rhombohedral ordered EuGa₀.₅Al₀.₅ (R3m, no. 160) | LDA (VWN) | net magnetization: 3.7 μ_B/atom
monoclinic ordered AuBr₁.₅Cl₀.₅ (Pm, no. 6), at 4 GPa | rVV10 (remark: without LO-TO splitting) | maximum zone-center phonon frequency (no LO-TO splitting): 228 cm-1
T′-type La326 | HSE | N(E) within ~0.4 eV of E_F: 0.160 states/eV per atom
Li2SiTe3 (Cc) | r²SCAN+D3(BJ)-ATM | theoretical minimum direct energy gap: 2.033 eV
Rb2MgICl3 (Immm) | r²SCAN | electron band mass: 0.40 m0
InGa2N3 (Imm2), at 5 GPa | SCAN0 | theoretical band gap: 2.9 eV
monoclinic ordered Cs₀.₅K₀.₅HS (Pm, no. 6), +2% biaxial strain in the (100) plane | GGA-PBEsol | mean atomic volume: 27 Å³/atom
Mg2CdP2 (P3m1) | GGA-PBEsol | elastic stiffness coefficient c13: 35.27 GPa | elastic stiffness coefficient c33: 107.8 GPa | elastic stiffness coefficient c44: 28.31 GPa | Voigt-Reuss-Hill Poisson ratio ν_VRH: 0.313 | polycrystalline P-wave velocity: 5.218 km/s | transverse sound velocity v_t of the polycrystalline aggregate: 2.724 km/s
Li4Br2IClF4 (Amm2) | r²SCAN (remark: without LO-TO splitting) | maximum zone-center phonon frequency (no LO-TO splitting): 481 cm-1
tetragonal Co₅Ni (P4/mmm, no. 123) | HSE (remark: doubtful: the run may have ended in a false, metastable or unconverged electronic or spin state; without LO-TO splitting) | maximum zone-center phonon frequency (no LO-TO splitting): 303 cm-1
Li2Al2SeTe3 (C2) | GGA-PBEsol | theoretical band gap: 2.3 eV
rhombohedral ordered MgSe₀.₅Te₀.₅ (R3m, no. 160) | r²SCAN+D3(BJ) | formation energy from the elements: -1.2 eV atom⁻¹
trigonal GaAl₅N₆ (P31m, no. 157) | r²SCAN | mean atomic volume: 11 Å³/atom
monoclinic CoNiCu₄ (P2/m, no. 10) | LDA | theoretical band gap: 0.0 eV
triclinic InHSe (P1̄, no. 2) | HSE06+D3(BJ) | mean atomic volume: 23 Å³/atom
Ga3Al2N4P (Cm), +2% biaxial strain in the (010) plane | HSE | theoretical band gap: 0.8 eV
triclinic ordered Na₀.₇₅Li₀.₂₅HSe (P1, no. 1) | GGA-PBEsol (remark: doubtful) | harmonic mean of the directional hole effective masses: 1.352 m0
Heusler ZrPd₂Al, +1% biaxial strain in the (001) plane | HSE | mean atomic volume: 17 Å³/atom
orthorhombic MnAl₅ (Amm2, no. 38) | TM | theoretical band gap: 0.0 eV
tetragonal AgPbTeF (P4/nmm, no. 129) | LDA | theoretical band gap: 0.8 eV
orthorhombic MoNAs (Cmc2₁, no. 36) | vdW-DF3-opt2 (remark: doubtful: it includes the strain energy of another functional's geometry) | formation energy from the elements: -0.2 eV atom⁻¹
trigonal K₃YV₂O₈ (P3̄m1, no. 164), on the lattice of K3ScV2O8 | HSE | theoretical band gap: 5.1 eV
tetragonal CaHfN₂ (I4̄2d, no. 122) | GGA-PBEsol | mean atomic volume: 16 Å³/atom
tetragonal ordered Sc₄ZrZn₀.₅Hg₀.₅ (I4/mmm, no. 139), +2% uniaxial strain along [110] | HSE12s | mean atomic volume: 24 Å³/atom